Crystal; Symmetry; Functional; Volume [Å³/atom]
orthorhombic Pd6Al5; #71; PBEsol; 14.7